Calculated properties

| Crystal | Space group | Case | Functional | Remark | Result |
|---|---|---|---|---|---|
| wurtzite Al0.75Sc0.25N co-doped with Be on 2.08% of cation sites and O on 2.08% of anion sites | - | stress-free, one quasi-random Al35Sc12BeN47O cell | r2SCAN+rVV10 | this method missed its lab check | optical permittivity perpendicular to c 4.75; optical permittivity along c 4.98 |
| amorphous indium gallium zinc oxide with an atomic ratio of In:Ga:Zn = 2:1:2 | - | In atom (bonded to 5 O; 3.92 Å from the defect) at an O vacancy holding one H (charge -1; as H on metal; the missing O was bonded to 3 In; nearest metals In at 2.1 Å, In at 2.1 Å, In at 2.2 Å, Ga at 3.3 Å and In at 3.3 Å) | DFT (r2SCAN) | such values missed their lab check, which had only other elements; a learned potential made the glass; metals trap two of the electrons, and in HSE06 such forms are almost never as stable as charge +1 | quadrupole coupling C_Q of ¹¹⁵In 346 MHz; field-gradient asymmetry η 0.55 |
| amorphous SiO2 with 4.1 OH per 100 Å² of surface | - | reaction O-H* + SiH3(NiPr2) → O-SiH3* + HNiPr2 (SiH3(NiPr2) = (diisopropylamino)silane), 1.45 nm² cell, gas at 10 Pa | transition-state theory on r2SCAN+rVV10 | this method missed its lab check on sticking probabilities; one patch of a glass that a learned potential made; the reference surface relaxed to a lower form; the slab has a lower form | log10 of the net rate per site in s⁻¹, ignoring competing reactions (150 °C) 4.3; log10 of the net rate per site in s⁻¹, ignoring competing reactions (250 °C) 3.9; log10 of the net rate per site in s⁻¹, ignoring competing reactions (350 °C) 3.0; log10 of the net rate per site in s⁻¹, ignoring competing reactions (450 °C) 2.3 |
| W(110) + 3.5 F nm⁻² (terrace) | - | etch step *WOF2 + *F → WOF3(g) (the W is an adatom, and takes F from the terrace), 1.13 nm² cell | RPBE//r2SCAN+rVV10 | not checked against measurements; a higher saddle may lie on the way | activation barrier 0.64 eV; reverse barrier (from the adsorbed products) 0.81 eV |
| diamond cubic Si | Fd-3m, cubic | substitutional chromium, charge -1, spin 3/2, about C3v symmetry, nucleus: Si with 4 Si at 2.36 Å, 3.84 Å from the atom with the most spin, mean of 6 alike | r2SCAN on HSE06 geometries | the isotropic part lacks core polarization | isotropic ²⁹Si hyperfine coupling a -6.73 MHz; axial ²⁹Si hyperfine coupling b (A∥ = a + 2b) -0.13 MHz |
| an isolated pair of neutral Cl and Pd atoms | - | lowest electronic state found, head-on collision, by centre-of-mass energy | scalar-relativistic MP2 | not checked against measurements | distance of closest approach (at 1 eV) 1.712 Å; distance of closest approach (at 3 eV) 1.630 Å; distance of closest approach (at 10 eV) 1.466 Å; distance of closest approach (at 30 eV) 1.261 Å; distance of closest approach (at 100 eV) 1.011 Å; distance of closest approach (at 300 eV) 0.796 Å |
| cubic TiN | Fm-3m, cubic | in biaxial tension in (111), equal strains in the plane, free along its normal | DFT (r2SCAN) | past the first instability in r2SCAN | distance between the Ti-N neighbours that the load stretches most (at 10% biaxial strain) 2.222 Å; distance between the Ti-N neighbours that the load stretches most (at 12% biaxial strain) 2.244 Å; distance between the Ti-N neighbours that the load stretches most (at 14% biaxial strain) 2.266 Å; distance between the Ti-N neighbours that the load stretches most (at 16% biaxial strain) 2.287 Å; distance between the Ti-N neighbours that the load stretches most (at 18% biaxial strain) 2.305 Å; distance between the Ti-N neighbours that the load stretches most (at 19% biaxial strain) 2.312 Å |
| the gas-phase reaction GaCp3 + H2O → GaCp2(OH) + CpH | - | - | r2SCAN-D4//PBE0-D3(BJ) | not checked against measurements; the barrier from the reactants' complex may be much higher | activation enthalpy at 298 K (one step, from separated reactants) -4.6 kJ/mol |
| parallel-stacked PtSe2 (top)/GaSe (bottom) bilayer in the AbbA CaB configuration | - | sites lettered from the bottom, anions in capitals, strained to a common lattice | rev-vdW-DF2 | not checked against measurements; sensitive to the choice of valence shells | energy relative to AbbA BcA stacking -1.24 meV per unit cell; interlayer spacing between the facing atomic planes 3.061 Å |
| amorphous HfO2 with 6.7 OH per 100 Å² of surface | - | methoxo(methyl)bis(methylcyclopentadienyl)hafnium adsorbed on a full inhibitor layer of acetylacetone (enol) (bound by Hacac + OH* → C5H7O2* + H2O; 3.3 per nm²), less one molecule per cell,, 1.19 nm² cell | transition-state theory on optB88-vdW//r2SCAN+rVV10 | not checked against measurements; one patch of a glass that a learned potential made; with estimated vibrations | Arrhenius activation energy of molecular desorption (250 °C) 1.00 eV; log10 of the rate constant of molecular desorption in s⁻¹ (150 °C) 6.8; log10 of the rate constant of molecular desorption in s⁻¹ (250 °C) 9.1; log10 of the rate constant of molecular desorption in s⁻¹ (350 °C) 10.6 |
| zinc-blende GaAs | F-43m | Pb on Ga's site, charge +1 | DFT (r2SCAN) | - | displacement of Pb from the lattice site 0.00 Å |
| amorphous indium gallium zinc oxide with an atomic ratio of In:Ga:Zn = 1:3:6 | - | In atom (neighbours O at 2.05, 2.09, 2.13, 2.19 and 2.25 Å; nearest metal Ga at 3.07 Å), defect-free, quenched sample 2 | LAK ΔSCF on r2SCAN geometries | not checked against measurements; a learned potential made the glass | core-level In 3d binding-energy shift (relative to its element's mean in the defect-free film) 0.25 eV |
| gas-phase dissociative ionization e⁻ + GeCl2(NMe2) → GeCl(NMe2)⁺ + Cl + 2 e⁻ | - | - | B2GP-PLYP-D3(BJ)//ωB97X-D3(BJ) | not checked against measurements | thermochemical threshold energy at 0 K 10.35 eV |
| freestanding (211)-oriented antipolar Pbca ZrO2 thin film with a thickness of 5 cation layers | - | indexed on a 10.1 × 5.3 × 5.1 Å cell, at +1.5% biaxial strain, bare | one-shot HSE06 on r2SCAN+rVV10 orbitals and geometries | not checked against measurements; the k-mesh can miss a band edge | ionisation energy (mean of both faces) 7.71 eV; electron affinity (mean of both faces) 2.54 eV; calculated band gap (counting any surface states) 5.17 eV |
| COOH* → CO2* + H* on Co/Si-terminated CoSi2(110) | - | - | rev-vdW-DF2 | this method missed its lab check | activation barrier from the adsorbed reactant 0.91 eV |
| the aqueous cleavage of the Ge-H bond of Ge(GeH3)2(OH)-H (a cluster model of germanium) by OH⁻ | - | 3 further explicit waters, etchant at 1 mol/L, associative path | PBE0-D3(BJ)/SMD//B3LYP-D4 | this method missed its lab check; rough, as its top isn't a saddle; ωB97M-V's barriers for Ge and SiGe are far above those from measured etch rates | Gibbs energy barrier at 25 °C (largest rise from the reactants or any minimum reached first) 100.0 kJ/mol; log10 of the Eyring rate per bond in s⁻¹ (25 °C, 1 mol/L of etchant) -4.7 |